DFT results

BN₃TaZr₃ [Cmcm, #63]
functional: r²SCAN
total magnetic moment per atom: 0.00 μ_B/atom

CuTcO4 [P-43m]
functional: r2SCAN+U+rVV10
total magnetic moment per atom: 0.00 μ_B/atom

O₁₁Ta₂W₂ [C2/m, #12]
functional: r2SCAN+rVV10
total magnetic moment per atom: 0.00 μ_B/atom

Au₃Cl₂Cs₄K [P4mm, #99]
functional: r2SCAN+rVV10
total magnetic moment per atom: 0.00 μ_B/atom

Hf₂Nb₂SSb₂Si₄Te [P4mm, #99]
functional: r²SCAN
total magnetic moment per atom: 0.00 μ_B/atom

Al₄As₂Ni₅ [P3̄m1, #164]
functional: r²SCAN
total magnetic moment per atom: 0.00 μ_B/atom

potassium metagallate [R3̄m, #166]
functional: r2SCAN+rVV10
total magnetic moment per atom: 0.00 μ_B/atom

Ga₃Na₃Se₈Si [P422, #89]
functional: r2SCAN+rVV10
total magnetic moment per atom: 0.00 μ_B/atom

tetragonal dimolybdenum boride [I4/mcm, #140]
functional: r²SCAN
total magnetic moment per atom: 0.00 μ_B/atom

Ge₃O₈Ti [P3₁21, #152]
functional: HSE
total magnetic moment per atom: 0.00 μ_B/atom

Ac₃C₁₂Ge₂ [P3̄m1, #164]
functional: r2SCAN+D4
total magnetic moment per atom: 0.00 μ_B/atom

Nb₂Ni₇ [C2/m, #12]
functional: r²SCAN
total magnetic moment per atom: 0.00 μ_B/atom

Al₁₂Ru₄Zr₃ [P6₃/mmc, #194]
functional: r²SCAN
total magnetic moment per atom: 0.00 μ_B/atom

sodium metaniobate [P2/c, #13]
functional: r²SCAN
total magnetic moment per atom: 0.00 μ_B/atom

AsGaO₆Si [P312, #149]
functional: r²SCAN
total magnetic moment per atom: 0.00 μ_B/atom

Gd8RhTa7O32 [P1]
functional: r²SCAN
remark: the magnetic order is undecided
total magnetic moment per atom: 0.04 μ_B/atom